Compound & Case & Method & Remark & ²⁹Si a_iso [MHz] & ²⁹Si anisotropic hyperfine parameter b (with A∥ = a + 2b) [MHz] \\
\hline
diamond cubic Si & zinc–zinc defect pair (Zn_Si–Zn_Si), charge +1, spin 1/2, about C2h symmetry, nucleus: Si with 4 Si at 2.35 to 2.36 Å, 3.79 Å from the atom with the most spin, mean of 4 alike & r²SCAN on HSE06 geometries & probably depends on the cell's size; sensitive to the k-mesh; the isotropic part lacks core polarization & -5.77 & -2.71 \\